Calculated properties

Y$_{8}$Si$_{5}$C [I$\bar{4}$] by r2SCAN -> N(E) within ~0.4 eV of E$_{F}$ 0.340 states/eV per atom